- dissociation of adsorbed HCOOH into CHOH* and O* on Ru(101̄5) bearing 2.2 trimethylenemethane per nm², 1.35 nm² cell, tmm: trimethylenemethane: harmonic transition-state theory on RPBE//rev-vdW-DF2 (remark: the layer has a lower arrangement that the search missed; counts from the reactant's rearranged layer; the search may have missed a lower arrangement of the layer; any barrier to entering the layer is left out) log10 of the reactive uptake coefficient at 300 °C, excluding site blocking by the layer -7.5
- hydroxylated α-Al2O3(0001), with 15.3 bridging OH per nm², reaction O-H* + O-Zn(OH)* → (O)2Zn* + H2O (condensation; following O-H* + ZnMe2 → O-ZnMe* + CH4 and then O-ZnMe* + H2O → O-Zn(OH)* + CH4; the grafted Zn is bonded to one O and two OH of the surface), 1.37 nm² cell: rev-vdW-DF2//r2SCAN+rVV10 (remark: not checked against measurements) ΔE_rxn (to separated products) 2.12 eV, energy of reaction to the separated products at the best site found 1.09 eV, reaction energy excluding product desorption 0.90 eV, desorption energy of the gas-phase product 1.22 eV